Computed values

Tl2Cr2US6 in C2/m by r2SCAN => field gradient Vzz (Tl) -12.1 ×10²¹ V/m², field gradient's asymmetry (Tl) 0.08, field gradient Vzz (Cr) -0.73 ×10²¹ V/m², field gradient's asymmetry (Cr) 0.13, quadrupole coupling size (Cr) 2.64 MHz, highest NQR line (Cr) 1.32 MHz